r2SCAN + spin-orbit coupling run on rhombohedral ZnBeSe2 [R3m] finished: SOC-induced valence-band spin splitting = 0.00 meV, SOC-induced conduction-band spin splitting = 0.00 meV, conduction-band spin-splitting coefficient α = 0.06 eV Å
r2SCAN + spin-orbit coupling run on monoclinic Fr2NaAsO4 [P21/m] finished: SOC-induced valence-band spin splitting = 0.00 meV, spin-splitting parameter α of the valence band = 0.00 eV Å, SOC-induced conduction-band spin splitting = 0.00 meV, conduction-band spin-splitting coefficient α = 0.00 eV Å